compound	symmetry	system	functional	result
K2NiF4-type distrontium ruthenate	-	Ca substitutional on Ru (Ca_{Ru}), substituted fraction x = 1/5	r²SCAN	a-axis length 3.908 Å; unit-cell parameter c 12.85 Å; average bond length at the dopant site (6 nearest neighbors) 2.174 Å; relative change in volume per atom 3.403 %
FeZrBr6	C2/m	Cr substituting for Fe, 1 in 4	rVV10	a-axis length 6.586 Å; b lattice parameter 11.42 Å; unit-cell parameter c 6.270 Å; average bond length at the dopant site (6 nearest neighbors) 2.551 Å; relative change in volume per atom 0.225 %